Simulation summary

crystal  case  functional  remark  ground-state QTAIM charge of C [e]  Q_Bader of C (final state, incl. core-hole charge) [e]  Bader electrons gained by the adsorbate upon core-hole creation (overestimates the charge transfer)
surface of dried amorphous SiO2, with exposed Si atoms under strain and 1.4 free OH per square nanometre  C atom (bonded to 2 H, C and Ru) of intact adsorbed (2,4-dimethylpentadienyl)(ethylcyclopentadienyl)ruthenium, coverage 0.69 × 10¹⁴ cm⁻²  r2SCAN on r2SCAN+rVV10 geometries  one small patch, and a learned potential made the glass; the surface is metastable, as it has a lower form  -0.12  -1.20  0.09